First-principles data

- gaseous AlH2Cp: PBE0-D3(BJ) molecular dipole moment 1.76 D, HOMO energy -6.46 eV, calculated ε$_{LUMO}$ − ε$_{HOMO}$ 6.19 eV, zero-point energy 255.1 kJ/mol, standard absolute entropy, 298 K 329 J/(mol K)